Computed values

formula	symmetry	functional	result
tetragonal WCo2Ni	P4/mmm, no. 123	DFT (r2SCAN)	absorption cross section per particle volume (C_abs/V) for a small sphere immersed in water, 400 to 700 nm 7.0 μm²/μm³; absorption cross section per particle volume (C_abs/V) for a small sphere immersed in water, 700 to 1350 nm 2.1 μm²/μm³
KPbPtBr6	P1	hybrid DFT (HSE06)	theoretical smallest direct gap 1.65 eV
BeZnSn2As4	I-4	r²SCAN shifted to the HSE06 gap	n(0) 3.40; ε∞ 11.5; optical constant n at 589 nm 4.16; birefringence in the long-wavelength limit 0.087; birefringence at a wavelength of 589 nm 0.094; photon energy at which the direct absorption coefficient reaches 1 μm⁻¹ 1.25 eV
ScAu3	I4/mmm	DFT (r2SCAN)	imaginary part of the interband dielectric function at 3 eV 13; imaginary part of the interband dielectric function at 5 eV 13